DFT results

orthorhombic Y₂Pd₅Cu₅ (Pmmm, orthorhombic), Zr_Y (18-fold site), 1 in 4 by mBEEF => electronic DOS in a window of about ±0.4 eV centered on the Fermi energy 0.381 states/eV per atom